First-principles data

compound	case	method	remark	mean length of the stretching bonds [Å]
α-cristobalite SiO2(101) with 4.9 single silanols per nm²	band of the O-H stretch of weakly hydrogen-bonded OH bonded to Si (one mode per cell) at the reacting site after the step O-H* + Hf(MeCp)2Me(OMe) → O-Hf(MeCp)2Me* + MeOH, 1.6 nm² cell	PBEsol	the product may have lower forms	0.981